Calculated properties

Compound	Symmetry	Case	Functional	Remark	E<sub>int</sub> of the pair (< 0 for attraction) [eV]
In<sub>6</sub>SSe<sub>7</sub>	R-3m	pair arrangement: intermediate	HSE06+D3(BJ)	doubtful: it includes the strain energy of another functional's geometry	-0.008
Al<sub>5</sub>CdCoNi<sub>2</sub>Pt<sub>3</sub>	C2/m	two dopants in close proximity	r2SCAN+rVV10	not the ground state; doubtful: it includes the strain energy of another functional's geometry	-0.207
LaNi<sub>4</sub>Ti<sub>7</sub>	Imm2	well-separated dopants	HISS	doubtful: it includes the strain energy of another functional's geometry	-1.359
As<sub>3</sub>CdIn<sub>7</sub>P<sub>4</sub>Sb	P1	well-separated dopants	DFT (r2SCAN)	doubtful: the cells may differ in a second way, such as a distortion that only some of them made, so their differences needn't come from the stated change	0.349
C<sub>12</sub>Mg<sub>7</sub>Na	P-1	well-separated dopants	optB86b-vdW	doubtful: it includes the strain energy of another functional's geometry	-0.225
HfO<sub>8</sub>Pb<sub>5</sub>	P-4b2	well-separated dopants	r2SCAN+rVV10+SOC	doubtful: it includes the strain energy of another functional's geometry	-0.040
Al<sub>8</sub>B<sub>18</sub>Zr	R-3m	well-separated dopants	optB88-vdW	doubtful: it includes the strain energy of another functional's geometry	-0.150
Pt3BSi8P6	P1	far pair	hybrid DFT (HSE06)	doubtful: it includes the strain energy of another functional's geometry	0.750
Au<sub>5</sub>Ni<sub>3</sub>PtSc<sub>9</sub>	Cm	well-separated dopants	MS1	doubtful: it includes the strain energy of another functional's geometry	-0.113
Hg<sub>2</sub>SSe<sub>5</sub>Te<sub>2</sub>Zn<sub>6</sub>	P1	two dopants in close proximity	SCAN0	doubtful: it includes the strain energy of another functional's geometry	-0.079
Cu<sub>10</sub>I<sub>2</sub>Sn<sub>5</sub>Te<sub>13</sub>	P1	well-separated dopants	BEEF-vdW	doubtful: it includes the strain energy of another functional's geometry	-0.067
Mg<sub>10</sub>ScZn<sub>2</sub>	P1	two dopants in close proximity	PET-OMAD-S (machine-learned potential)	-	0.137
AlGe<sub>9</sub>Si<sub>2</sub>	P-1	well-separated dopants	PET-MAD-S 1.6 (machine-learned potential)	-	0.176
Fe<sub>3</sub>Nb<sub>3</sub>O<sub>11</sub>S	P1	pair arrangement: intermediate	hybrid DFT (HSE06)	not the ground state; doubtful: it includes the strain energy of another functional's geometry	-0.274
Bi<sub>2</sub>Ga<sub>14</sub>Se<sub>7</sub>Te<sub>12</sub>	P1	pair arrangement: intermediate	DFT (r2SCAN)	-	-0.020
Sc7WSi16	P-1	close pair	r2SCAN+SOC	doubtful: it includes the strain energy of another functional's geometry	-0.065